When monoclinic InSe is calculated with r2SCAN+D4, the mean atomic volume is 27.3 Å³/atom.